Computed values

crystal; case; theory; proportion of the vibrational mode's kinetic energy localised on the beryllium of the defect; fractional contribution to the kinetic energy of the mode from one nitrogen atom located 1.72 Å from the defect beryllium; fractional contribution to the kinetic energy of the mode from one nitrogen atom located 1.80 Å from the defect beryllium; fractional contribution to the kinetic energy of the mode from one nitrogen atom located 1.74 Å from the defect beryllium; angle between the c axis and the displacement of the defect Be atom [deg]
GaN; nearest-neighbor Fᵢ–Be_Ga pair, charge 0, C1 symmetry, local vibrational mode: the 3rd highest of 5, in a phonon gap; r2SCAN; 0.39; 0.20; 0.18; 0.04; 90